Calculated properties

Within HSE06@PBE, Hf3ZrO8 (P2/m) is found to have a calculated bandgap energy of 5.71 eV.